Calculated properties

HSE06 predicts that B on the Mg site (B_Mg) in MgO (Fm-3m, No. 225) (remark: some electrons of B_Mg(-2) may be the host's own) has a total magnetic moment in charge state -2 of 1 μB.
HSE06 predicts that the Y–Ga complex (Y_Hf–Ga_Hf) in ordered Hf0.5Zr0.5O2 (Pc, No. 7) (an ordered alloy) (remark: the host may rearrange around Ga_Hf–Y_Hf(0)) has a total magnetic moment in charge state 0 of 0 μB.